Computed values

The F_O-W_Hf associate in HfZrO4 in Pc (polar orthorhombic phase, Hf and Zr in alternate (001) planes, charge -1, spin 1, on the O site with 2 Hf and 1 Zr at a mean 2.11 Å, about C1 symmetry, nucleus: Hf with 7 O at 2.06 to 2.21 Å, 3.18 Å from the atom with the most spin) was studied in HSE06 (remark: hardly checked against measurements for such a metal; the isotropic part lacks core polarization), where its A_iso(¹⁷⁷Hf) equals 1.91 MHz and its dipolar ¹⁷⁷Hf hyperfine coupling constant T (A∥ = a_iso + 2T) equals 0.53 MHz.
the Si-Cl cleavage reaction between the OH⁻ anion and halogen-etched silicon in aqueous media (cluster model: Si(SiH3)3-Cl) (adduct-free direct pathway, 1 M etchant, 6 added explicit waters) was studied in ωB97M-V/C-PCM//B3LYP-D4 (remark: this method missed its lab check; rough, as its top isn't a saddle), where its free energy of activation ΔG_act (25 °C, max. rise from reactants or any prior minimum) equals 32.0 kJ mol⁻¹ and its log10 of the pseudo-first-order Eyring rate constant per bond in s⁻¹ at 25 °C and 1 mol/L etchant equals 7.2.
The Ga_Be defect in wurtzite BeO in P63mc (defect charge -1, conc. 1E20 cm-3, w/o free-carrier scattering, directional avg.) was studied in HSE06 (partly with r2SCAN force constants) + T-matrix and Boltzmann transport (remark: the same calculation in r2SCAN missed its lab check on dopants that give free carriers; the defect's scattering is probably a little low), where its κL (300 K, defect IFC perturbation only) equals 136 W m-1 K-1.
Within RPBE ΔSCF on r2SCAN+rVV10 geometries, a surface W atom (bonded to 10 W, and to F of the adsorbate; 0.1 Å above the adsorbate-free surface's top heavy atom; one of 3 alike) beside intact adsorbed WF6 on bare W(110) slab (at a coverage of 0.88/nm²) (remark: its lab check passed, but had no case like this; at best metastable, as a reacted form is lower) is found to have a W 4f7/2 binding energy (referenced to the Fermi level, calibrated to one measured line) of 31.50 eV and a ΔBE(W 4f7/2) vs. the substrate peak of 0.11 eV.
Gd-substituted m-phase Hf0.5Zr0.5O2 (P21/c) with a Gd cation fraction of 6.25% and a compensating O-vacancy fraction of 1.56% (epitaxial constraint: polar phase (001), biaxial strain +2%, orientation of lowest energy for this phase, 1 SQS, Hf15Zr15Gd2O63) was studied in r2SCAN+rVV10 (remark: not checked against measurements), where its energy difference from the polar Pca2_1 film, E − E_film(Pca2_1) equals -56.6 meV per formula unit.
the Si_C defect near the SiO2/4H-SiC(11-20) interface after nitridation of the SiO2 (at a depth of 5.3 Å in the 4H-SiC from interface 2, site bound to 4 Si) was studied in HSE06 (remark: one site in one model), where its spin-only total magnetic moment of the supercell, charge state +2 equals 2 μ_B, its shortest bond length of the Si atom, to Si, charge state +2 equals 2.166 Å, its IAO-based partial atomic charge on Si at total charge +2 equals 0.01 e and its maximum Hirshfeld spin moment on a single atom (Si), charge state +2 equals 0.43 μ_B.
the ligand redistribution GaF3(g) + SiCl4(g) → GaClF2(g) + SiCl3F(g) was studied in CCSD(T)//ωB97X-D3(BJ) (remark: not checked against measurements), where its enthalpy of reaction at 298 K equals -88.8 kJ mol⁻¹.
The band of the antisymmetric Si-O stretch of O bonded to C and Si (mixed with the O-C stretch of CH3 bonded to O; one mode per cell) at the reacting site after the step O-H* + Si(nPr)(OMe)3 → O-Si(OMe)3* + C3H8 on amorphous SiO2 with a surface OH density of 4.1 nm⁻² (supercell cross-section 1.5 nm²) was studied in rev-vdW-DF2 (remark: one small patch, and a learned potential made the glass; the product may have lower forms), where its mean internuclear distance r of the bonds taking part in the stretch equals 1.628 Å.